First-principles data

monoclinic Mg2Ge2AsP3 [C2, no. 5]
functional: HSE06
remark: doubtful: it includes the strain energy of another functional's geometry
mixing energy relative to MgGeP2 and MgGeAs2 in the I-42d structure: 2.621 meV per atom